Computed values

Q: What does DFT-r2SCAN give for a neutral Ti vacancy defect (VTi) in HfTi3Ni4Si4 (space group #215) (24-atom cell)?
A: The mean radial shift ⟨Δr⟩ of the defect's first neighbours (negative if inward) is -0.064 Å and the largest displacement of a host atom is 0.065 Å.

Task: estimate the r²SCAN+SOC result for Zn substituting for Al in Sc4Cu2GaAl (space group R-3m) (1 in 4) (remark: doubtful: it includes the strain energy of another functional's geometry).
Answer: substitution energy E_sub 0.20 eV

Q: What does DFT (LDA) give for ScInGaAlN4 (space group #6)?
A: The mean atomic volume is 12.6 Å^3/atom.

Task: estimate the r²SCAN+rVV10 result for a neutral Ba vacancy defect (VBa) in BaPd4B (space group #62) (24-atom cell).
Answer: average DOS within approximately ±0.4 eV of the Fermi level 0.288 states/eV per atom

Q: What does DFT-r2SCAN give for Y2TiMnGa2B (space group #8)?
A: The mean atomic volume is 19.1 Å^3/atom.

Task: estimate the DFT-r2SCAN result for Nb substituting for Ti in Ti2CAs (space group R-3m) (1 in 14).
Answer: lattice constant a 3.247 Å, unit-cell edge length c 17.72 Å, average distance from the dopant site to its 3 nearest neighbors 2.214 Å and per-atom volume change ΔV/V0 0.663 %

Task: estimate the DFT-PBEsol result for Cd3ZnS2Se2 (space group #38).
Answer: lattice constant a 3.927 Å, lattice constant b 10.54 Å and unit-cell edge length c 8.201 Å

Q: What does DFT-HSE06 give for a neutral Mo-on-W antisite (MoW) in WMoRh2 (space group #139) (32-atom cell, from the pure elements) (remark: doubtful: it includes the strain energy of another functional's geometry)?
A: The defect formation enthalpy ΔHf is 0.03 eV.

Task: estimate the DFT-PBEsol result for a neutral Ge-on-Sn antisite (GeSn) (next to 1 Ge and 3 Sn) in Sn2GeSi (space group #164) (32-atom cell).
Answer: average DOS within approximately ±0.4 eV of the Fermi level 0.256 states/eV per atom

Q: What does DFT-r2SCAN give for Li incorporated on the Be sublattice (LiBe) in Rb3NaBe2F8 (space group #164) (25% Li)?
A: The M_tot per cell is 1 μ_B and the largest on-site spin moment is 0.258 μ_B.

Task: estimate the PBEsol+DMFT result for Fe incorporated on the Co sublattice (FeCo) (next to 12 Co) in Co7Pt (space group #225) (1 in 28).
Answer: max. long-lived d moment (PM state) 2.437 μ_B and instantaneous d-shell moment (maximum over sites) 2.721 μ_B

Task: estimate the SevenNet-l3i5 (machine-learned potential) result for the (100) surface of Fe2CoPt (space group I-4m2) (5.4 Å film).
Answer: specific surface energy 2.39 J/m^2